Crystal & System & Theory & Shortest Sb-Cl distance (center to ligand) [Å] & Longest Sb-Cl distance (center to ligand) [Å] & Sb-N distance [Å] & Cl-Sb-Cl angle [degrees] & Smallest Cl-Sb-N angle [degrees] & Largest Cl-Sb-N angle [degrees] \\
\hline
gaseous SbCl2(NHtBu)⁻ & doublet, anion of: (tert-butylamido)dichloroantimony & ωB97X-D3(BJ) & 2.594 & 2.646 & 2.027 & 175 & 83 & 92 \\